- cubic ZnRhTe [F-43m], +1.2% biaxial strain in the (110) plane: PET-OMAD-S (machine-learned potential) volume per atom 19 Å^3/atom
- Mg2SSe [Fmmm]: PET-MAD-S 1.6 (machine-learned potential) volume per atom 19 Å^3/atom
- monoclinic Ti2PtSe6 [C2/m]: HSE06+D3(BJ) volume per atom 21 Å^3/atom
- tetragonal ZnGa2GeO6 [P4/mmm]: r2SCAN volume per atom 11 Å^3/atom